DFT results

Q: What does HSE06 (partly with r2SCAN force constants) + T-matrix and Boltzmann transport give for a P_Si center in β-Si3N4 (defect charge -3, off-center P resembling an interstitial next to a vacancy, scattering by free carriers excluded, 1e20 defects per cm³, mean over crystal directions) (remark: the same calculation in r2SCAN missed its lab check on dopants that give free carriers; the defect's scattering is probably a little low; may not be converged in the phonon mesh; this method makes the pure crystal's conductivity far too high)?
A: The excess thermal resistivity at 300 K is 7.2 m K/kW.